Simulation summary

LAK on r2SCAN geometries run on amorphous In-Ga oxide (In:Ga = 1:2), O atom (bonded to 2 In and 2 Ga at 1.89 to 2.43 Å), defect-free, quenched sample 3 (remark: such values missed their lab check; a learned potential made the glass; the sign means little, as η is near 1) finished: NQCC C_Q for ¹⁷O = 2.00 MHz